DFT results

| crystal | symmetry | system | functional | remark | result |
|---|---|---|---|---|---|
| OsSi | Pm-3m | r2SCAN structure | LAK | - | areal ballistic conductance for transport normal to the (001) plane 0.430 ×10¹⁵ S/m²; areal ballistic conductance for transport normal to the (110) plane 0.454 ×10¹⁵ S/m²; areal ballistic conductance for transport normal to the (111) plane 0.466 ×10¹⁵ S/m² |
| molybdenum | - | - | TASK | not checked against measurements | areal ballistic conductance for transport normal to the (001) plane 1.26 ×10¹⁵ S/m²; areal ballistic conductance for transport normal to the (110) plane 1.18 ×10¹⁵ S/m²; areal ballistic conductance for transport normal to the (111) plane 1.23 ×10¹⁵ S/m²; orientation-averaged ballistic conductance per unit area 1.23 ×10¹⁵ S/m² |
| Pt3Al | I4/mcm | r2SCAN structure | r2SCAN with spin–orbit coupling | the lattice has imaginary phonons at 295 K in one or more functionals | areal ballistic conductance for transport normal to the (001) plane 0.482 ×10¹⁵ S/m²; areal ballistic conductance for transport normal to the (100) plane 0.556 ×10¹⁵ S/m²; areal ballistic conductance for transport normal to the (110) plane 0.590 ×10¹⁵ S/m²; areal ballistic conductance for transport normal to the (101) plane 0.550 ×10¹⁵ S/m²; areal ballistic conductance for transport normal to the (111) plane 0.575 ×10¹⁵ S/m² |
| Hg3Tl | Pm-3m | r2SCAN structure | DFT-HSE06 | - | areal ballistic conductance for transport normal to the (001) plane 0.530 ×10¹⁵ S/m²; areal ballistic conductance for transport normal to the (110) plane 0.531 ×10¹⁵ S/m²; areal ballistic conductance for transport normal to the (111) plane 0.539 ×10¹⁵ S/m² |
| scandium digermanide | Cmcm | - | LAK | not checked against measurements | areal ballistic conductance for transport normal to the (111) plane 0.620 ×10¹⁵ S/m²; orientation-averaged ballistic conductance per unit area 0.580 ×10¹⁵ S/m² |
| NbNiSi | Pnma | relaxed using the r2SCAN functional, b the shortest axis and c the longest | DFT-HSE06 | - | areal ballistic conductance for transport normal to the (111) plane 0.362 ×10¹⁵ S/m² |
| antimony | Pm-3m | r2SCAN lattice parameters and atomic positions | DFT-PBEsol | without dispersion, so weakly bound layers or chains may lie too far apart; the lattice has imaginary phonons at 295 K in one or more functionals | areal ballistic conductance for transport normal to the (001) plane 0.935 ×10¹⁵ S/m²; areal ballistic conductance for transport normal to the (110) plane 1.10 ×10¹⁵ S/m²; areal ballistic conductance for transport normal to the (111) plane 1.21 ×10¹⁵ S/m² |
| ZrPtAl | P-62m | r2SCAN lattice parameters and atomic positions | LAK | - | areal ballistic conductance for transport normal to the (0001) plane 0.632 ×10¹⁵ S/m²; areal ballistic conductance for transport normal to the (10-10) plane 0.292 ×10¹⁵ S/m²; areal ballistic conductance for transport normal to the (11-20) plane 0.284 ×10¹⁵ S/m²; areal ballistic conductance for transport normal to the (10-11) plane 0.561 ×10¹⁵ S/m² |
| YCd₃ | Cmcm | geometry optimized at the r²SCAN level, axis convention c < a < b | LAK | - | areal ballistic conductance for transport normal to the (001) plane 0.560 ×10¹⁵ S/m²; areal ballistic conductance for transport normal to the (100) plane 0.392 ×10¹⁵ S/m²; areal ballistic conductance for transport normal to the (010) plane 0.418 ×10¹⁵ S/m²; areal ballistic conductance for transport normal to the (110) plane 0.401 ×10¹⁵ S/m²; areal ballistic conductance for transport normal to the (101) plane 0.520 ×10¹⁵ S/m²; areal ballistic conductance for transport normal to the (011) plane 0.547 ×10¹⁵ S/m² |
| L12 Mg₃In | Pm-3m | - | LAK | not checked against measurements | areal ballistic conductance for transport normal to the (001) plane 0.771 ×10¹⁵ S/m²; areal ballistic conductance for transport normal to the (110) plane 0.789 ×10¹⁵ S/m²; areal ballistic conductance for transport normal to the (111) plane 0.782 ×10¹⁵ S/m²; orientation-averaged ballistic conductance per unit area 0.784 ×10¹⁵ S/m² |
| TaIrSi | Pnma | relaxed using the r2SCAN functional, b the shortest axis and c the longest | DFT-HSE06 | - | areal ballistic conductance for transport normal to the (111) plane 0.162 ×10¹⁵ S/m² |
| CaNi₄Sn₂ | I4/mcm | r2SCAN lattice parameters and atomic positions | DFT-HSE06 | - | areal ballistic conductance for transport normal to the (001) plane 0.597 ×10¹⁵ S/m²; areal ballistic conductance for transport normal to the (100) plane 0.380 ×10¹⁵ S/m²; areal ballistic conductance for transport normal to the (110) plane 0.367 ×10¹⁵ S/m²; areal ballistic conductance for transport normal to the (101) plane 0.529 ×10¹⁵ S/m²; areal ballistic conductance for transport normal to the (111) plane 0.483 ×10¹⁵ S/m² |
| MgCu₂ | Fd-3m | - | DFT-r2SCAN | not checked against measurements | areal ballistic conductance for transport normal to the (001) plane 0.919 ×10¹⁵ S/m²; areal ballistic conductance for transport normal to the (110) plane 0.959 ×10¹⁵ S/m²; areal ballistic conductance for transport normal to the (111) plane 0.901 ×10¹⁵ S/m²; orientation-averaged ballistic conductance per unit area 0.936 ×10¹⁵ S/m² |
| LaZn₅ | P6/mmm | r2SCAN lattice parameters and atomic positions | r2SCAN with spin–orbit coupling | - | areal ballistic conductance for transport normal to the (0001) plane 0.461 ×10¹⁵ S/m²; areal ballistic conductance for transport normal to the (10-10) plane 0.379 ×10¹⁵ S/m²; areal ballistic conductance for transport normal to the (11-20) plane 0.388 ×10¹⁵ S/m²; areal ballistic conductance for transport normal to the (10-11) plane 0.462 ×10¹⁵ S/m² |
| Nb5Pd4As4 | I4/m | r2SCAN structure | DFT-PBEsol | - | areal ballistic conductance for transport normal to the (001) plane 0.331 ×10¹⁵ S/m²; areal ballistic conductance for transport normal to the (100) plane 0.283 ×10¹⁵ S/m²; areal ballistic conductance for transport normal to the (110) plane 0.280 ×10¹⁵ S/m²; areal ballistic conductance for transport normal to the (101) plane 0.326 ×10¹⁵ S/m²; areal ballistic conductance for transport normal to the (111) plane 0.321 ×10¹⁵ S/m² |
| SrNi₄Sn₂ | I4/mcm | r2SCAN lattice parameters and atomic positions | DFT-HSE06 | - | areal ballistic conductance for transport normal to the (001) plane 0.615 ×10¹⁵ S/m²; areal ballistic conductance for transport normal to the (100) plane 0.413 ×10¹⁵ S/m²; areal ballistic conductance for transport normal to the (110) plane 0.409 ×10¹⁵ S/m²; areal ballistic conductance for transport normal to the (101) plane 0.568 ×10¹⁵ S/m²; areal ballistic conductance for transport normal to the (111) plane 0.524 ×10¹⁵ S/m² |